Computed values

NiAs-type PtPb, (10-10)-oriented surface, 11.4-Å-thick slab by PBE => work function 3.97 eV
In3AlGa2P3As3 (space group P31m, #157), neutral antisite P on the As sublattice (next to 1 Al and 3 In), 36-atom supercell, elemental reference states by r2SCAN (remark: doubtful: it includes the strain energy of another functional's geometry) => formation energy -0.10 eV
GaBSb2 (space group R3m, #160), (11-20)-oriented surface, 6.0-Å-thick slab by r2SCAN (remark: doubtful: it includes the strain energy of another functional's geometry) => surface energy 0.52 J/m2
GaAlNAs (space group R3m) by PET-OMat-S (machine-learned potential) => volume 16.5 Å³/atom
Hf2Zr3MoN6 (space group Pm, #6), neutral interstitial O, 24-atom supercell, elemental reference states by PBE (remark: doubtful: it includes the strain energy of another functional's geometry) => formation energy -0.08 eV
Cd2PCl (space group P3m1, #156), (11-20)-oriented surface, 6.5-Å-thick slab by PBEsol => calculated smallest direct gap 1.166 eV
TaNbCo6 (space group P4/mmm) by PBE => density of states within about 0.4 eV of the Fermi level 1.091 states/eV per atom
L12 AuAg3 (space group Pm-3m) by PBEsol+D3(BJ) => density of states within about 0.2 eV of the Fermi level 0.262 states/eV per atom
MoReS2Te2 (space group Imm2, #44), neutral Te vacancy defect (next to 1 Mo and 2 Re), 24-atom supercell, elemental reference states by LAK (remark: doubtful: it includes the strain energy of another functional's geometry) => formation energy 1.51 eV
Cu2GaAlSe4 (space group I-4, #82), neutral Al vacancy defect, 40-atom supercell, elemental reference states by LDA => formation energy 3.16 eV
ordered W0.5Mo0.5Si2 (space group Cmmm, #65), (010)-oriented surface, 3.9-Å-thick slab by LDA (remark: doubtful: it includes the strain energy of another functional's geometry) => surface energy 2.65 J/m2
Pb2SnSiO6 (space group R-3) by PBE+D3 => volume 12.1 Å³/atom